Computed values

compound; space group; system; theory; remark; surface energy [J/m2]
In1 Zr2(100) surface; C2/m, No. 12; 11.5 Å thick; HSE03; doubtful: it includes the strain energy of another functional's geometry; 1.4
MgLaNi2P2; P-3m1; (11-20) surface, 4.0 Å film; PET-OMat-S (machine-learned potential); -; 1.0
As2 Ba1 Ca1 Cd1(100) surface; Cmc2_1, No. 36; 6.6 Å thick; HSE06; -; 0.8
Pd5 Sc1 Zn4(110) surface; P4/mmm, No. 123; 9.0 Å thick; HISS; doubtful: it includes the strain energy of another functional's geometry; 1.2